Computed values

Calculations on Cu3Se2 (R3m, rhombohedral) with r²SCAN yield a bare conduction-electron plasma energy E_p of 3.84 eV, a minimum unscreened plasma energy over polarizations of 3.70 eV, a lowest plasmon energy of 1.63 eV, a photon-energy span of the clear window above the plasmon of 0.27 eV, a solar absorptance of an opaque sample of 58 % and a T_vis of a 10 nm film of 65 %.
Calculations on TaSbF10 (P-1, triclinic) with r2SCAN+rVV10 yield a mean net atomic charge of Ta from Bader analysis of 3.26 e, a mean net atomic charge of Sb from Bader analysis of 3.41 e and a mean net atomic charge of F from Bader analysis of -0.67 e.
With r2SCAN+rVV10, we obtain for SeBrCl3 (Cc) an electron density-of-states effective mass of 2.5 m_0, a N_c at 300 K of 9.8e+19 per cm³, a splitting between the lowest and second-lowest conduction bands of 0.00 eV, a m_h* of 2.0 m_0, a DOS effective mass m*_DOS (holes) of 2.0 m_0 and a valence-band effective DOS at 300 K of 6.9e+19 per cm³.
With r2SCAN shifted to the HSE06 gap, we obtain for PbPrO2Cl (P21/m) a refractive index in the long-wavelength limit of 2.00, an optical permittivity ε_opt of 3.99, a refractive index at 589 nm of 2.05, a long-wavelength Δn of 0.070, a Δn(589 nm) of 0.075 and an Abbe number V_d of 25.
Calculations on NaTbSi2O6 (P2_1/c, monoclinic) with r²SCAN yield an average Bader volume of Na of 9.3 Å³, an average Bader volume of Tb of 13.9 Å³, an average Bader volume of Si of 2.8 Å³ and an average Bader volume of O of 17.5 Å³.
With r²SCAN, we obtain for thorium(IV) selenite (P2_1/c, monoclinic) an average Bader volume of Th of 17.5 Å³, an average Bader volume of Se of 15.6 Å³ and an average Bader volume of O of 15.2 Å³.
With r2SCAN+rVV10 shifted to the HSE06 gap, we obtain for CsPuCl5 (C2/c) a refractive index at 589 nm at 21° to the c axis of 1.82, a n(589 nm) at 48° from the a axis of 1.84 and a refractive index for 589 nm light polarised parallel to the b-axis of 1.92.
Calculations on C6H6LiNO4 (P2_1/c, monoclinic) with r2SCAN+rVV10 yield an energy above the convex hull of 256 meV atom⁻¹, a cohesive energy (E_coh) of 4.92 eV/atom and a theoretical density of 1.62 g cm⁻³.
With r²SCAN, we obtain for Na4Sc3US8 (R-3m, rhombohedral) a scandium 3d density of states at the Fermi energy per eV per scandium atom of 0.17, a uranium 6d density of states at the Fermi energy per eV per uranium atom of 0.12, a uranium 5f density of states at the Fermi energy per eV per uranium atom of 0.54 and a sulfur 3p density of states at the Fermi energy per eV per sulfur atom of 0.020.
With r²SCAN, we obtain for NaEuAs2O7 (C2, monoclinic) a fully spin-polarised energy range at the top of the valence band of 0.66 eV and a CBM offset between the two spin channels of 3.27 eV.
Calculations on Ti2Pd9Al (P4/mmm, tetragonal) with r²SCAN yield a mean net atomic charge of Ti from Bader analysis of 1.59 e, a mean net atomic charge of Pd from Bader analysis of -0.54 e and a mean net atomic charge of Al from Bader analysis of 1.65 e.
With r²SCAN, we obtain for Li2MnPuSe4 (P2/m, monoclinic) a ρλ along the worst axis of 128 ×10⁻¹⁶ Ω m² and a current spin polarisation P of 100 %.
With r2SCAN with spin–orbit coupling, we obtain for NiPd2Pt9 (P4/mmm, tetragonal) an orbital contribution to the Ni magnetic moment with spins oriented along the c axis of -0.015 Bohr magnetons, an orbital contribution to the Pd magnetic moment with spins oriented along the c axis of -0.031 Bohr magnetons, a Ni orbital moment for magnetization along the a axis of -0.031 Bohr magnetons and a Pd orbital moment for magnetization along the a axis of -0.034 Bohr magnetons.
With r²SCAN, we obtain for Mo3N2 (R-3m, rhombohedral) a stiffness matrix element C11 of 547 GPa, a stiffness matrix element C12 of 239 GPa, a stiffness matrix element C13 of 203 GPa, a stiffness matrix element C33 of 678 GPa, a stiffness matrix element C44 of 136 GPa and a stiffness matrix element C14 of 30.3 GPa.
Calculations on MnFeCoSb (F-43m, cubic) with r²SCAN yield a formation energy of 0.01 eV/atom.
With r²SCAN, we obtain for SrYAlS4 (P2_1/m, monoclinic) a calculated electronic band gap of 2.14 eV.
With r2SCAN+rVV10, we obtain for Ba2MgIn2Sb4 (C2/m, monoclinic) an average Bader volume of Ba of 28.7 Å³, an average Bader volume of Mg of 8.6 Å³, an average Bader volume of In of 24.3 Å³ and an average Bader volume of Sb of 42.4 Å³.
With r2SCAN+rVV10, we obtain for Rb2Pd4U6Se17 (P4/mnc, tetragonal) an average Bader volume of Rb of 27.1 Å³, an average Bader volume of Pd of 20.0 Å³, an average Bader volume of U of 19.8 Å³ and an average Bader volume of Se of 29.5 Å³.
With r²SCAN, we obtain for NiSnGe (F-43m, cubic) (remark: metallic, and in good metals electrons carry most of the heat) an electronic thermal conductivity LσT at 300 K (Wiedemann–Franz) of 63 W m-1 K-1, a K/μ of 3.20, a speed of sound (longitudinal) of 4.39 km s⁻¹, a transverse wave speed c_T of 2.06 km s⁻¹, an average acoustic velocity of 2.32 km s⁻¹, a Θ_D of 265 K and a minimum phonon thermal conductivity of 0.70 W m-1 K-1.
With r²SCAN, we obtain for MnCo2Zn (P4/mmm) an unscreened plasma frequency of 3.30 eV, an rms electron group velocity at E_F of 2.02 ×10⁵ m/s, a product of electrical resistivity ρ and carrier mean free path λ of 11.2 ×10⁻¹⁶ Ω m², a minimum plasma energy ħω_p of 1.85 eV, a plasma frequency along the direction where it is highest of 3.83 eV and a ρ × λ (best axis) of 8.13 ×10⁻¹⁶ Ω m².
With r²SCAN, we obtain for CaFe2Ga2C (P4/mmm, tetragonal) a per-atom electron population of the occupied C(2p) states of 3.4 and a barycentre of the filled part of the C 2p band referenced to the Fermi energy of -4.46 eV.
With r2SCAN+rVV10, we obtain for C10H7Cu3I2N2S (C2/m, monoclinic) a shear elastic modulus of 8.3 GPa, a tensile modulus of 21.7 GPa, a Poisson's ratio (μ) of 0.31, a theoretical density of 3.21 g cm⁻³, a hydrostatic bulk modulus of 16.1 GPa and a universal anisotropic index of 6.7.
With r²SCAN, we obtain for Zr2FeNi (Amm2, orthorhombic) a V/N of 17.0 Å³ per atom.
With r²SCAN, we obtain for Fe3Rh (Fm-3m, cubic) an interband ε_2 at 3 eV of 16 and an interband ε_2 at 5 eV of 7.0.
Calculations on YAsSe (Pnma, orthorhombic) with r²SCAN yield a mean net atomic charge of Y from Bader analysis of 1.89 e, a mean net atomic charge of As from Bader analysis of -0.59 e and a mean net atomic charge of Se from Bader analysis of -1.30 e.
Calculations on Rb3Sr2PtO6 (C2/m, monoclinic) with r²SCAN yield a total magnetic moment per atom of 0.00 μB/atom.
Calculations on Y2AsSe (I4_1/amd, tetragonal) with r²SCAN yield an interband ε_2 at 0.5 eV of 18, an interband ε_2 at 0.75 eV of 5.6, an interband ε_2 at 1 eV of 2.4, an interband ε_2 at 1.25 eV of 1.2, an interband ε_2 at 1.5 eV of 0.79 and an interband ε_2 at 2 eV of 0.67.
Calculations on LaNiRuB2 (I-4m2, tetragonal) with r²SCAN yield a lanthanum 5d density of states at the Fermi energy per eV per lanthanum atom of 0.61, a lanthanum 4f density of states at the Fermi energy per eV per lanthanum atom of 0.11, a nickel 3d density of states at the Fermi energy per eV per nickel atom of 0.18, a ruthenium 4d density of states at the Fermi energy per eV per ruthenium atom of 0.49 and a boron 2p density of states at the Fermi energy per eV per boron atom of 0.20.
Calculations on LuCu6O8 (Fm-3m) with r²SCAN yield a lutetium 5d density of states at the Fermi energy per eV per lutetium atom of 0.005, a lutetium 4f density of states at the Fermi energy per eV per lutetium atom of 0.003, a copper 3d density of states at the Fermi energy per eV per copper atom of 0.10 and an oxygen 2p density of states at the Fermi energy per eV per oxygen atom of 0.087.
Calculations on KMnCl3 (Pm-3m) with r2SCAN+U yield an incompressibility of 36 GPa.
With r²SCAN, we obtain for Y4PdAg2Al (R-3m, rhombohedral) a ρλ along the worst axis of 18.3 ×10⁻¹⁶ Ω m².
Calculations on Cs3Cd2Br2Cl5 (I4/mmm, tetragonal) with r2SCAN+rVV10 yield a shortest Cd–Cl bond length of 2.63 Å, a shortest Cd–Br bond length of 2.71 Å and a shortest Cs–Cl bond length of 3.55 Å.